DFT results

According to vdW-DF-cx, cubic lanthanum hexaboride [Pm-3m, #221] ((001)-plane biaxial strain: +3%) has a density of states N(E) averaged over approximately EF ± 0.2 eV of 0.139 states/eV per atom.
According to PBEsol, tetragonal ordered Sn₀.₅Ge₀.₅N [I-42d, #122] (remark: doubtful) has a density of states N(E) averaged over approximately EF ± 0.2 eV of 0.029 states/eV per atom.
At the revPBE level, rhombohedral AuPd [R-3m, #166] ((10-10)-plane biaxial strain: +3.6%) shows a density of states N(E) averaged over approximately EF ± 0.2 eV of 0.628 states/eV per atom and a mean carrier speed at the Fermi energy of 5.247 10⁵ m/s.
According to PBEsol, rhombohedral Mo₃NbTa [R3m, #160] (under uniaxial strain of +3.6% in the [1-100] direction) has a density of states N(E) averaged over approximately EF ± 0.2 eV of 0.550 states/eV per atom.